Computed values

Calculations on rhombohedral ordered Sn1.5Ge1.5N4 in R-3m with PBEsol0 yield a calculated widest gap in the density of states around EF of 2.452 eV and a calculated HOMO-LUMO energy gap ΔEHL of 2.452 eV.
With PET-MAD-S 1.6 (machine-learned potential), we obtain for monoclinic In4B2P3As3 in Cm an arithmetic mean of the Voigt and Reuss shear moduli of 41.30 GPa, a Young's modulus (Voigt–Reuss–Hill average) of 105.1 GPa, a highest phonon frequency at q = 0 for the cell used in the calculation of 665.5 1/cm, a Voigt-Reuss-Hill Poisson ratio ν_VRH of 0.273, a HV (empirical estimate) of 6.236 GPa and an aggregate compressional wave velocity VP of 5.051 km/s.
With LDA, we obtain for the orthorhombic titanium monosilicide(100) surface in Cmmm (9.0 Å slab) a specific surface energy of 1.9 J m⁻².
Calculations on Pt8GeSi3 in Pm with PBE yield a DOS near EF (about ±0.4 eV) of 0.186 states/eV per atom.
Calculations on a sheet of BAs in P63/mmc (2 layers) with rev-vdW-DF2 (remark: doubtful: the k-points may have missed a band edge, or a crossing of bands) yield a VBM depth below vacuum of 5.2 eV.
Calculations on a neutral Se vacancy (site 2 of 3) in trigonal Hf4S2Se3Te3 in P3m1 (pure-element reservoirs, 36-atom supercell) with PBE+D3(BJ) yield a formation energy E_f of 3.7 eV.
Calculations on the rhombohedral In2NP(11-20) surface in R3m (3.8 Å slab) with r2SCAN yield an electron affinity of 3.8 eV.
With PBE, we obtain for the tetragonal TiTaO4(110) surface in I41md (9.5 Å slab) a total magnetic moment per atom of 0.2 Bohr magnetons per atom.